Calculated properties

- BiAlSe2F4 in C2/m: r2SCAN+rVV10 magnetic moment per atom 0.00 μB per atom
- Sr$_2$SnC$_3$ in Pmm2: r2SCAN+rVV10 magnetic moment per atom 0.00 μB per atom
- TiTaCr in C2: DFT-r2SCAN magnetic moment per atom 0.00 μB per atom
- ZrZnBi$_2$ in Pmmn: r2SCAN+rVV10 magnetic moment per atom 0.00 μB per atom
- SrV$_2$O$_5$ in C2/c: r2SCAN+U magnetic moment per atom 0.00 μB per atom
- CrMnAsF in R-3m: r2SCAN+rVV10 magnetic moment per atom 0.00 μB per atom
- SrCuIn$_5$ in P4/nmm: DFT-r2SCAN magnetic moment per atom 0.00 μB per atom
- BeNiHfS$_4$ in Pnma: r2SCAN+rVV10 magnetic moment per atom 0.00 μB per atom
- Rh$_3$PtZn$_3$Ge in R3m: DFT-r2SCAN magnetic moment per atom 0.00 μB per atom
- SrHF (strontium hydride fluoride) in F-43m: DFT-r2SCAN magnetic moment per atom 0.00 μB per atom
- ScNbVMn$_3$ in P6$_3$mc: DFT-r2SCAN magnetic moment per atom 0.61 μB per atom
- Rb$_2$PdCr$_2$Se$_4$ in Fmmm: r2SCAN+rVV10 magnetic moment per atom 0.00 μB per atom
- Sr$_6$CoRh$_3$ in P6$_3$/mcm: DFT-r2SCAN magnetic moment per atom 0.00 μB per atom
- Ge$_2$Sb$_2$Se$_7$ in Pmmn: r2SCAN+rVV10 magnetic moment per atom 0.00 μB per atom
- zinc-blende gallium arsenide: DFT-HSE06 magnetic moment per atom 0.00 μB per atom
- MgVO$_2$ in C2/m: r2SCANh magnetic moment per atom 0.00 μB per atom